Simulation summary

Crystal  Space group  System  Method  Remark  Result
Ca-Pd-Cd compound CaPdCd  #62  Pd_Cd^×, 24-atom cell  HSE06  -  electronic DOS in a window of about ±0.4 eV centered on the Fermi energy 0.340 states/eV per atom
silver copper chloride Ag3CuCl4  #121  Mn_Cu, 1 in 4  PBEsol  doubtful: the moment doesn't fit the electron count, so bands are partly filled on this k-mesh  total magnetic moment per cell 4.815 μ_B; maximum spin magnetic moment on a single atom 4.220 μ_B
hcp Ni  P63/mmc  Zn substituting for Ni, 1 in 36  PBEsol  -  electronic DOS in a window of about ±0.4 eV centered on the Fermi energy 1.583 states/eV per atom; spin polarisation in the vicinity of the Fermi level -68.31 %; maximum spin magnetic moment on a single atom 0.686 μ_B
Cu2GeHgS2Se2  #5  Te_Se, 1 in 8  vdW-DF2  -  calculated HOMO-LUMO gap 0.033 eV
F2NiS5Se  #1  -  BEEF-vdW  doubtful  harmonic mean of the directional hole effective masses 1.365 m0
iridium yttrium bismuth oxide Ir4YBiO12  #12  -  MACE-MPA-0 (machine-learned potential)  -  transverse sound velocity v_t of the polycrystalline aggregate 2.225 km/s; elastic-constant Debye temperature T_D 316.0 K
Sr2CoTcO6  I4/m  (100) surface, 8.2 Å film  HSE06  not the ground state  magnetic moment 0.20 μ_B/atom
hafnium titanium silicide HfTiSi  #189  (10-10) slab, 6.0 Å film  r²SCAN+SOC  -  electronic DOS in a window of about ±0.2 eV centered on the Fermi energy 1.311 states/eV per atom
orthorhombic indium tungstate(100) surface  -  13.5 Å film  AM05  -  ionization energy 7.88 eV
barium nickel antimonide BaNiSb  #198  (001) slab, 10.2 Å film  MACE-MPA-0 (machine-learned potential)  -  E_surf 0.59 J m⁻²
MoS2Te6W3  #25  S_W^× (site 2 of 3), 48-atom cell, from the pure elements  optPBE-vdW  doubtful: it includes the strain energy of another functional's geometry  formation energy 3.65 eV
AmOCl  P4/nmm  neutral Li interstitial, 24-atom cell  HSE12  -  total magnetic moment per cell 49 μ_B; maximum spin magnetic moment on a single atom 5.460 μ_B